compound  symmetry  system  theory  remark  result
3C-silicon carbide  -  Co_Si, spin-polarized, total moment 1 μB at charge state 0 and 2 μB at charge state -1, not the lowest-energy structure but a metastable one at charge state -1  HISS  such values missed their lab check  PL band width W(0 K) for electron capture by the 0 state 0.38 eV; emission bandwidth at 0 K for hole capture by a center of charge -1 0.36 eV
monoclinic hafnia  P2_1/c, monoclinic  Ta_Hf–Ba_Hf complex, spin-polarized, total moment 1 μB at charge state 0 and 0 μB at charge state -1, not the lowest-energy structure but a metastable one at charge state -1  HISS  one charge is never the lowest (negative U); such values missed their lab check  PL band width W(0 K) for electron capture by the 0 state 0.58 eV
alpha-aluminum oxide  R-3c, rhombohedral  H_i–Si_Al complex, spin-polarized, total moment 1 μB at charge state +1 and 0 μB at charge state 0, not the lowest-energy structure but a metastable one at charge state 0  DD-r2SCAN  one charge is never the lowest (negative U); such values missed their lab check  PL band width W(0 K) for electron capture by the +1 state 0.88 eV; emission bandwidth at 0 K for hole capture by a center of charge 0 0.93 eV